Computed values

Ag₅Cu₃Pd (Imm2, No. 44) by DFT (PBEsol) → DOS near E_F (about ±0.4 eV) 0.272 states/eV per atom, energy relative to the composition-weighted average of PdCu₈ and PdAg₈ in their I4/mmm forms 67.42 meV per atom
Au₈In (C2/m, No. 12), neutral Au vacancy defect (Vac_Au) (site 2 of 3), 27-atom cell by DFT (PBEsol) → average outward displacement of the defect's nearest neighbors -0.056 Å, maximum atomic displacement in the host lattice 0.141 Å
ordered ZrW₀.₅Mo₁.₅ (R-3m, No. 166) by DFT (PBEsol) → E_f -0.13 eV per atom
InNY₂(001) surface (Cmcm, No. 63), 9.6 Å film by DFT (PBEsol) → DOS near E_F (about ±0.2 eV) 0.544 states/eV per atom
AgMg₆Pt₂(10-10) surface (P-3m1, No. 164), 4.0 Å film by WC → calculated band gap 0.00 eV
AgPt (P4/nmm, No. 129) by r2SCAN+SOC → DOS near E_F (about ±0.2 eV) 0.613 states/eV per atom, average band velocity magnitude at E_F 5.026 10⁵ m/s
Ru₃V(0001) surface (P6₃/mmc, No. 194), 6.3 Å film by hybrid DFT (HSE06) → DOS near E_F (about ±0.2 eV) 0.744 states/eV per atom
L12 Pd₃Sn (Pm-3m, No. 221), Sb replacing Pd (Sb_Pd), 1 in 24 by mBEEF (remark: doubtful: it includes the strain energy of another functional's geometry) → ΔE_sub 1.19 eV
Ag₂InMg₂, (100)-oriented film, about 8 Å thick (on the ordered crystal's own axes), with Au for the outermost Ag by hybrid DFT (HSE06) → calculated band gap 0.00 eV
As₂PtY₂ (P6₃mc, No. 186) by DFT (r2SCAN) → E_f -1.54 eV per atom
ordered W₀.₅Mo₀.₅C (Imm2, No. 44), Si replacing C (Si_C) (next to 4 Mo and 2 W), 1 in 16 by r2SCAN+SOC → DOS near E_F (about ±0.4 eV) 0.207 states/eV per atom
α-LiNbO₆W(100) surface, 4.7 Å film by optB88-vdW (remark: doubtful: it includes the strain energy of another functional's geometry) → E_surf 0.97 J m-2
AgBaIn₆ (P4/mmm, No. 123), neutral Ba antisite on the In site (Ba_In) (next to 2 Ag and 3 In), 32-atom cell, from the pure elements by PET-OMat-S (machine-learned potential) → E_form 0.47 eV
Ag₂Pd(001) surface (Pnma, No. 62), 13.6 Å film by optB88-vdW → E_vac − E_F 4.84 eV
zinc-blende mercuric selenide, Tl replacing Hg (Tl_Hg), 1 in 16 by DFT (r2SCAN) → ΔE_sub 0.20 eV
PtSe₈Sn₂Ta (P3m1, No. 156), Ga replacing Sn (Ga_Sn) (site 2 of 2), 12.5% Ga by r2SCAN+rVV10 → unit-cell edge length a 3.700 Å, cell parameter along the c axis 24.15 Å, ⟨d⟩ from the doped site to its 6 NNs 2.601 Å, per-atom volume change ΔV/V_0 -1.229 %
AlIn₂La₆ (P-62m, No. 189) by PET-MAD-S 1.6 (machine-learned potential) → lowest optical phonon frequency at Γ (imaginary shown as negative) 55.25 cm⁻¹
BaBi₂O₆(11-20) surface (P-31m, No. 162), 11.2 Å film by DFT (r2SCAN) → CBM depth below vacuum 5.73 eV
Ba₂CoS₆U (Fm-3m, No. 225), neutral U vacancy defect (Vac_U), 40-atom cell, from the pure elements by DFT (r2SCAN) (remark: doubtful: it includes the strain energy of another functional's geometry) → E_form 9.15 eV
tetragonal strontium iron molybdate (I4/m, No. 87) by PBEsol+SOC → DOS near E_F (about ±0.2 eV) 0.181 states/eV per atom, maximum site-projected spin moment 3.693 μ_B, largest absolute orbital contribution to an atom's magnetic moment 0.048 μ_B
Mo₃NbW(100) surface (I4mm, No. 107), 11.1 Å film by DFT (PBEsol) → DOS near E_F (about ±0.2 eV) 0.925 states/eV per atom
Bi3InSb2Te9 (Cm) by HSE06+D3(BJ) → calculated band gap 0.54 eV
Hf2Nb2VC5 (R-3m), neutral C vacancy (next to 6 Hf), 40-atom cell, from the pure elements by DFT (r2SCAN) → E_form 2.08 eV
AlCd₃InO₆ (R3m, No. 160), neutral O vacancy defect (Vac_O) (site 6 of 6), 33-atom cell by DFT (r2SCAN) → average outward displacement of the defect's nearest neighbors -0.098 Å, maximum atomic displacement in the host lattice 0.419 Å
Al₅InSb₆ (P31m, No. 157) by PET-OMAD-S+D3(BJ) (machine-learned potential) → E_f -0.02 eV per atom
AlIr₅ (Cmmm, No. 65), Ag replacing Ir (Ag_Ir) (site 1 of 3), 1 in 30 by DFT (r2SCAN) → ΔE_sub 1.33 eV
Tl2ReCl2Br4 (C2/m), (001) surface, 11.8 Å film by SCAN+rVV10 (remark: not the ground state; doubtful: it includes the strain energy of another functional's geometry) → E_surf 0.13 J m-2
Hf3TiPd2 (P4mm), (110) surface, 6.8 Å film by r2SCAN+SOC → E_vac − E_F 3.95 eV
In₃N₇Sc₄ (Imm2, No. 44), neutral In antisite on the Sc site (In_Sc) (site 2 of 4), 28-atom cell by DFT (r2SCAN) → average outward displacement of the defect's nearest neighbors 0.038 Å, maximum atomic displacement in the host lattice 0.055 Å
B20 ruthenium monosilicide, Au replacing Si (Au_Si), 1 in 16 by SevenNet-l3i5 (machine-learned potential) → ΔE_sub 2.41 eV
S₂SeZn₃ (I-4m2, No. 119), Cd replacing Zn (Cd_Zn) (next to 4 S), 1 in 15 by DFT (LDA) → calculated largest gap near E_F 1.454 eV, calculated HOMO-LUMO gap 1.454 eV
Ga₃MnY₂(10-10) surface (P6₃/mmc, No. 194), 9.5 Å film by PBEsol+DMFT → maximum PM-phase persistent d-shell moment 3.271 μ_B, largest unscreened (instantaneous) d-shell local moment 3.483 μ_B